Simulation summary

Compound; Symmetry; Method; Remark; B/G; Speed of longitudinal sound waves [km s⁻¹]; Transverse elastic wave velocity vt [km s⁻¹]; Debye velocity [km s⁻¹]; Debye temperature [K]; Amorphous limit of the lattice thermal conductivity [W m⁻¹ K⁻¹]
HfAg3; P4/nmm; DFT (r2SCAN); metallic, and in good metals electrons carry most of the heat; 3.19; 3.61; 1.69; 1.91; 214; 0.56